Simulation summary

| formula | symmetry | system | method | remark | result |
|---|---|---|---|---|---|
| trigonal AlGeO3 | P-31m, No. 162 | (0001) slab | band alignment in G0W0 (on r2SCAN's bands) | - | G0W0 ionization potential 8.03 eV; one-shot GW electron affinity at the most stable facet 1.69 eV |
| rhombohedral ScIn3S6 | R3, No. 146 | - | derived from HSE06, and from the study of doping limits (r2SCAN, against HSE06's band edges) | - | energy difference between the n-type and p-type doping limits 1.68 eV |
| Sr4Ta2O9 | P-3c1 | - | HSE06 | - | magnetic moment 0.0 μ_B/atom |
| tetragonal Sc5Te | P4/mmm, No. 123 | - | r2SCAN+rVV10 | - | calculated VBM–CBM gap 0.0 eV |
| Zr6ZnN | R-3 | - | r2SCAN | - | calculated density 6.56 g/cm3; formation energy with respect to competing phases 142 meV per atom; energy of cohesion 5.54 eV/atom; total DOS at the Fermi energy 0.74 per eV per atom |
| monoclinic Ba5SrO6 | C2/m, No. 12 | - | r2SCAN+rVV10 | - | modulus of rigidity (G) 40 GPa; elastic modulus 104 GPa |
| monoclinic ZrWAl6 | C2/m, No. 12 | - | r2SCAN | 74% if the elements aren't told apart | proportion of the equilibrium particle surface occupied by the dominant facet type 37 % |
| cubic Mg32C15P | Im-3m, No. 229 | - | r2SCANh | - | average volume per atom 14 Å3/atom |
| orthorhombic CaTi2SnO6 | Amm2, No. 38 | - | HSE06 | - | calculated VBM–CBM gap 2.9 eV |
| monoclinic CuNb3O8 | P2_1/c, No. 14 | - | PBEsol | - | compression modulus 144 GPa |
| tetragonal Pd7SnP2 | I4/mmm, No. 139 | He_i defect | r2SCAN | - | change in the cell's net magnetic moment due to a single helium interstitial 0.00 Bohr magnetons |
| hexagonal Cr2GaN | P6_3/mmc, No. 194 | (10-10) slab | r2SCAN | - | γ_surf 1.5 J m-2 |
| orthorhombic GdO(NO2) | Cmme, No. 67 | (110) slab, atoms: as cut | r2SCAN+rVV10 | - | depth of the valence band maximum below the vacuum level in semilocal DFT 5.47 eV; semilocal EA 3.23 eV |
| cubic RhPtBe2 | Fm-3m, No. 225 | - | r2SCAN | - | E_f -0.8 eV/atom |
| hexagonal Y5Ga3 | P6_3/mcm, No. 193 | - | r2SCAN | - | E_f -0.6 eV/atom |
| trirutile Cr2WO6 | - | - | a search for hops corrected in HSE06 (with a learned potential, which alone relaxed some or all structures) | - | HSE06-calculated migration energy Em of Cu_i along the easiest route 0.415 eV |